crystal, space group, theory, result
Se5S3Br4, Cm, r2SCAN+D4, theoretical density 3.43 g/cm3; formation energy with respect to competing phases 75 meV atom⁻¹
Y4As2Te3, R-3m, r2SCAN+rVV10, net magnetic moment μ 0.00 Bohr magnetons per atom
ZnMnF4, Pnc2, r2SCAN+U, volume 12.1 Å³ per atom
AgNaF4, C2/m, AFQMC on cohesion (against r2SCAN), cohesive energy correction ΔE_coh from AFQMC -0.18 eV/atom